Calculated properties

## otherwise Br-covered Si(001)-2×1, reaction GeH4(g) → GeH3* + H* (dissociative adsorption) at the two atoms of one dimer (bare Si and bare Si), 2.36 nm² cell
HSE06-D3(BJ)//r²SCAN+rVV10 with a CCSD(T) cluster correction results
remark: not checked against measurements
E_ads of the unreacted molecule (negative = bound): -0.58 eV
energy of reaction, from isolated reactants to product: -2.52 eV

## otherwise H-passivated Si(001)-2×1 surface, reaction SnCl4(g) → SnCl3* + Cl* (dissociative adsorption; SnCl3 goes to the Ge atom and Cl to the Si atom) at neighbouring atoms of two dimers in one row (bare Si and bare Ge), A = 2.36 nm² per surface cell
HSE06-D3(BJ)//r²SCAN+rVV10 results
remark: not checked against measurements
E_ads of the unreacted molecule (negative = bound): -0.57 eV
energy of reaction, from isolated reactants to product: -3.56 eV

## α-quartz SiO2(0001) with 9.7 geminal silanols per nm², etch step (*O)2SiF2 + PF5(g) → (*O)SiF3 + *OPF4 (PF5 breaking the Si-O back bond), 1.44 nm² cell
HSE06-D3(BJ)//r²SCAN+rVV10 results
remark: not checked against measurements
adsorption energy ΔE_ads of the unreacted species (more negative = more strongly bound): -0.39 eV
ΔE_rxn from isolated reactants to product: 2.27 eV
ΔE_rxn (separated reactants → product, best site found): 2.13 eV

## hydroxyl-terminated α-Al₂O₃(0001), 15.3 bridging OH per nm², reaction OH* + MeSO3H → O3SMe* + H2O (surface group's replacement), A = 1.37 nm² per surface cell
rev-vdW-DF2//r²SCAN+rVV10 results
remark: not checked against measurements
E_ads of the unreacted molecule (negative = bound): -0.92 eV
ΔE_rxn from the separated reactants to the separated products: -0.62 eV